DFT results

With r²SCAN, we obtain for a BaCu<sub>5</sub>AgP<sub>2</sub>(101) slab (space group P4/mmm, no. 123) (Cu termination above Ag) a work function of 4.26 eV.
With r2SCAN with HSE06 band edges, we obtain for V on Ga's site in In3GaP4 (space group P-43m) (in the growth that favours it most) a formation energy with Fermi level in mid gap of 1.35 eV.
With HSE, we obtain for an O vacancy (V<sub>O</sub>) in cubic yttrium oxide (space group Ia-3, no. 206) a transition level above valence band (+2/+1) of 3.09 eV, a transition level below conduction band (+2/+1) of 2.56 eV, a transition level above valence band (+1/0) of 4.18 eV, a transition level below conduction band (+1/0) of 1.47 eV, a transition level above valence band (0/-1) of 5.37 eV and a transition level below conduction band (0/-1) of 0.28 eV.
With r²SCAN, we obtain for the (110) surface of SrZrF6 (space group Cmme) (ending in F over F and F) a filled surface states above valence top of 0.37 eV and a tensile surface stress averaged over directions of 2.1 N/m.